Computed values

The band of the Ge-O stretch of OH bonded to Ge (4 modes per cell) on Ge(100)-(2×1), with one OH and one H on each dimer, and every OH on the same side of the row (1.3 nm² cell) was studied in DFT-PBEsol (remark: not checked against measurements), where its infrared band strength per cell for out-of-plane polarisation equals 94 km/mol.